Crystal & Space group & Method & Average nearest-neighbor distance at the 9-coordinate Li site [Å] \\
\hline
SrLi2Se2 (strontium lithium selenide) & C2/c, #15 & DFT (PBEsol) & 3.025 \\